Calculated properties

[rev-vdW-DF2] ordered TlCl0.5I0.5 (space group Amm2, #38): energy of formation = -0.95 eV per atom
[PBEsol] SnO2 (space group Pbca): energy of formation = -1.68 eV per atom [measured: SnO2 (P42/mnm): formation enthalpy -138.1 kcal/mol (291 K)]
[MACE-MPA-0+D3(BJ) (machine-learned potential)] ordered Hg0.2Zn0.8Te (space group R3m, #160): energy of formation = -0.31 eV per atom
[PBE] SnGe3C4, sheet: energy of formation = 1.02 eV per atom
[r2SCAN+D3(BJ)] ordered GaTe0.5S0.5 (space group R3m, #160), sheet, thickness 1 layer: energy of formation = -0.48 eV per atom
[PW91] ordered InAs0.8Sb0.2 (space group R3m, #160) (remark: doubtful: it includes the strain energy of another functional's geometry): energy of formation = -0.20 eV per atom
[PBE+D3(BJ)] BiSb3Se2Te4 (space group Cm): energy of formation = -0.19 eV per atom
[PBE] GeSi2N4 (space group Cc, #9) (remark: doubtful: it includes the strain energy of another functional's geometry): energy of formation = -0.73 eV per atom